* HfTi3Se8 [Cmmm]: GGA-PBEsol ΔH_f -0.80 eV per atom